Calculated properties

CF3CHCHC(CF3)O on Al/Cu-terminated θ-CuAl2(101); rev-vdW-DF2 (remark: the surface itself rearranges); shortest bond from adsorbate O to surface Al: 1.79 Å; shortest bond from adsorbate C to surface Al: 2.08 Å; O-C bond length within the adsorbate: 1.36 Å; longest C-C bond length within the adsorbate: 1.51 Å; longest C-F bond length within the adsorbate: 1.38 Å
atomic O adsorbed on Al-terminated γ-TiAl(110) precovered with 17.5 Al per nm², 1.37 nm² cell; rev-vdW-DF2; shortest bond from adsorbate O to surface Al: 1.75 Å